Crystal & Symmetry & System & Functional & Remark & Result \\
\hline
Br$_4$Cs$_2$I$_2$Th & I4/mmm & - & HSE & - & ΔE$_f$ -1.9 eV per atom \\
Pb$_3$Yb(111) surface & Pm$\bar{3}$m & 5.6 Å film & HISS+SOC & - & work function Φ 3.5 eV \\
MoO$_8$VW$_2$(100) surface & Cmm2 & 10.2 Å film & GGA-PBEsol & - & calculated electronic band gap 0.0 eV \\
GeSc$_2$(001) surface & P4/nmm & 22.3 Å film & r²SCAN+rVV10 & - & work function Φ 3.1 eV \\
ordered Mg$_{0.5}$Cd$_{0.5}$Te & Cm & - & BLYP & doubtful: it includes the strain energy of another functional's geometry & ΔE$_f$ -0.8 eV per atom \\
CuPtZr$_4$(100) surface & I422 & 13.3 Å film & r²SCAN & - & average nearest-neighbor distance 2.736 angstrom; vertical distance between the film's topmost and bottommost nuclei 11.59 angstrom; shortest interatomic distance d$_{min}$ 2.640 angstrom \\
Al$_3$SnV$_{12}$ & Pmmm & neutral vanadium vacancy defect (Va$_{V}$) (site 1 of 5), 32-atom cell & r²SCAN+SOC & - & density of states within about 0.4 eV of the Fermi energy 1.161 states/eV per atom \\
MoPt$_2$Si$_3$ & Pmc2$_1$ & - & DFT-LDA & doubtful: it includes the strain energy of another functional's geometry & ΔE$_f$ -0.7 eV per atom \\